tetragonal SiS2; TM; calculated band-gap energy: 3.0 eV
C2 Ge5 Pb1 (space group #25); HSE06; calculated band-gap energy: 0.0 eV
Al5 As1 P4 (space group #119); DD-r²SCANH; calculated band-gap energy: 2.5 eV
Ge1 O4 Si1 (space group #65), ε_biax = -2% in the (001) plane; r²SCANh; calculated band-gap energy: 5.3 eV
Hg2 Pb1 S1 Se2 (space group #156); HISS; calculated band-gap energy: 0.9 eV
Al1 Mo1 (space group #51); HISS; calculated band-gap energy: 0.0 eV
Mn3 Ti2 Y1 (space group #123); mBEEF (remark: doubtful: the cell isn't fully relaxed); calculated band-gap energy: 0.0 eV
In3 Ti4 (space group #191); HSE03; calculated band-gap energy: 0.0 eV
TaNbRu (space group I4mm); LDA; calculated band-gap energy: 0.0 eV
S1 Se7 Ti1 Zr3 (space group #156), ε_biax = +0.5% in the (0001) plane; LDA (remark: doubtful: the gap is so narrow that the bands may be crossed or inverted); calculated band-gap energy: 0.0 eV
Al1 Co6 Hf3 In2 (space group #71); r2SCAN; calculated band-gap energy: 0.0 eV
Nb2 Si1 (space group #140); r²SCAN+SOC; calculated band-gap energy: 0.0 eV